First-principles data

At the DFT (r2SCAN) level, monoclinic In2Rh3O8 (No. 12) shows a n(In 5s) per atom summed over filled states of 0.6, a band center ε_5s − E_F of occupied In states of -5.90 eV, a n(In 5p) per atom summed over filled states of 0.7, a band center ε_5p − E_F of occupied In states of -5.06 eV, a n(Rh 4d) per atom summed over filled states of 7.2 and a band center ε_4d − E_F of occupied Rh states of -2.75 eV. According to DFT (r2SCAN), Ni5In3 (Cmmm) has a K_0 of 150 GPa. According to DFT (r2SCAN), monoclinic La3Ni4In7 (No. 12) has a ħω_p of 2.95 eV, a Fermi-surface rms average of v_F of 3.59 ×10⁵ m/s, a ρ·λ of 22.0 ×10⁻¹⁶ Ω m², a ħω_p,min of 2.20 eV, a plasma frequency along the direction where it is highest of 3.92 eV and a product of bulk resistivity and mean free path (ρ_0λ) along the optimal axis of 13.4 ×10⁻¹⁶ Ω m². According to DFT (r2SCAN), tetragonal LiCaPaF8 (No. 82) has a heat of formation of -3.95 eV/atom. According to r2SCAN+U, EuMnO3 (Pnma) has an elastic shear modulus of 78.4 GPa, a Young's modulus of elasticity of 205 GPa, a Poisson's ratio (μ) of 0.31, a density of 7.44 g cm⁻³, a hydrostatic bulk modulus of 175 GPa and an A^U of 0.27. In the lab, it shows a bulk modulus of 185 GPa (orthorhombic, synchrotron XRD). According to DFT (r2SCAN), tetragonal SrCa2Cu2 (No. 127) has an absorptive part of the interband relative permittivity at 0.5 eV of 76, an absorptive part of the interband relative permittivity at 0.75 eV of 45, an absorptive part of the interband relative permittivity at 1 eV of 33, an absorptive part of the interband relative permittivity at 1.25 eV of 24, an absorptive part of the interband relative permittivity at 1.5 eV of 18 and an absorptive part of the interband relative permittivity at 2 eV of 9.1. According to r2SCAN+rVV10, orthorhombic NbIrSe4 (No. 31) has a K_0 of 45 GPa. According to DFT (r2SCAN), BaNi4Si12 (Im-3) has a mean Bader atomic volume of barium of 21.6 Å³, a mean Bader atomic volume of nickel of 14.3 Å³ and a mean Bader atomic volume of silicon of 15.9 Å³. At the DFT (r2SCAN) level, hexagonal Ca3CuIn3Ge2 (No. 189) shows a heat of formation of -0.56 eV/atom. At the DFT (r2SCAN) level, Ti6Co7Al16 (Fm-3m) shows a magnetic moment per atom of 0.13 μB per atom. At the DFT (r2SCAN) level, orthorhombic Ta3W2Mo3 (No. 71) shows a ħω_p of 6.57 eV, a Fermi-surface rms average of v_F of 7.87 ×10⁵ m/s, a ρ·λ of 9.48 ×10⁻¹⁶ Ω m², a ħω_p,min of 5.28 eV, a plasma frequency along the direction where it is highest of 7.14 eV and a product of bulk resistivity and mean free path (ρ_0λ) along the optimal axis of 8.15 ×10⁻¹⁶ Ω m². According to r2SCAN+SOC, monoclinic NbOIBr (No. 5) has a valence-band spin-splitting energy of 10 meV, a spin-splitting parameter α of the valence band of 0.15 eV Å, a spin splitting of the conduction band of 8 meV and a CB spin-splitting coefficient α of 0.10 eV Å. According to r2SCAN+U, tetragonal K2NiF5 (No. 123) has a n(K 3p) per atom summed over filled states of 6.0, an occupied K 3p band centre relative to the VBM of -10.41 eV, a n(Ni 3d) per atom summed over filled states of 7.9, an occupied Ni 3d band centre relative to the VBM of -2.81 eV, a n(F 2p) per atom summed over filled states of 5.7 and an occupied F 2p band centre relative to the VBM of -2.31 eV. According to DFT (r2SCAN), cubic V6RhSi (No. 200) has an absorptive part of the interband relative permittivity at 3 eV of 19 and an absorptive part of the interband relative permittivity at 5 eV of 10. According to DFT (r2SCAN), cubic Hf3Ta3N (No. 227) has a Re(ε) at 633 nm of 2.0 and an imaginary part of the dielectric function at 633 nm of 20. At the DFT (r2SCAN) level, orthorhombic Zr2CuZn3 (No. 25) shows a heat of formation of -0.28 eV/atom. According to DFT (r2SCAN), hexagonal YPd2Al (No. 194) has an elastic shear modulus of 38.5 GPa, a Young's modulus of elasticity of 104 GPa, a Poisson's ratio (μ) of 0.35, a density of 7.30 g cm⁻³, a hydrostatic bulk modulus of 112 GPa and an A^U of 0.05. At the hybrid DFT (HSE06) level, cubic Cs2KCrCl6 (No. 225) shows a calculated bandgap energy of 4.29 eV. According to DFT (r2SCAN), the 119Sn Mössbauer spectrum of LaNb6Sn5 (R-3m) has a ⟨δ⟩ relative to CaSnO3 or SnO2 of 1.75 mm/s. According to DFT (r2SCAN), orthorhombic SrCuN (No. 62) has an electron DOS mass m_de of 0.30 m₀, a CB effective density of states at room temperature of 4e+18 cm^-3, a splitting between the lowest and second-lowest conduction bands of 0.39 eV, a hole effective mass m_h* of 2.6 m₀, a density-of-states mass m_d* for holes of 2.6 m₀ and a 300 K effective density of valence-band states N_V of 1.1e+20 cm^-3. At the DFT (r2SCAN) level, tetragonal Hf2NbGe2 (No. 127) shows a principal component of the electric field gradient at the hafnium site of -9.60 ×10²¹ V/m², a quadrupole asymmetry parameter for hafnium of 0.41, a Hf quadrupolar coupling constant C_Q (absolute value) of 782 MHz, a highest-frequency Hf NQR line of 165 MHz, a principal component of the electric field gradient at the niobium site of -0.87 ×10²¹ V/m² and a quadrupole asymmetry parameter for niobium of 0.00. At the r2SCAN+rVV10 shifted to the HSE06 gap level, triclinic C15H10N2OS (No. 2) shows a refractive index n at 36° from [010] (λ = 589 nm) of 1.72, a refractive index at 589 nm at 41° to the c axis of 1.95 and a n (λ = 589 nm, E at 41° to a) of 2.30. According to r2SCAN+U, Cu3TiO4 (Pnnm) has a heat of formation of -1.64 eV/atom. At the DFT (r2SCAN) level, tetragonal ZrNb2Al4 (No. 139) shows a dip position in the reflection spectrum of 620 nm and a reflectance R(λ_dip) of 48 %.